Within DD-PBE0 on HSE06 geometries, Ca_Al in α-Al2O3 (q = 0, S = 1/2, approximately C1 symmetry) is found to have a net spin magnetization summed over all Al sites of -0.02 electrons, a net spin magnetization summed over all Ca sites of 0.01 electrons and a net spin magnetization summed over all O sites of 1.00 electrons.

Within r2SCAN on HSE06 geometries, Hf on Al's site next to S on N's site in wurtzite AlN (P63mc) (charge 0, spin 1, about C3v symmetry) is found to have a net spin magnetization summed over all Al sites of 0.49 electrons, a net spin magnetization summed over all Hf sites of 0.89 electrons, a net spin magnetization summed over all N sites of 0.43 electrons and a net spin magnetization summed over all S sites of 0.18 electrons.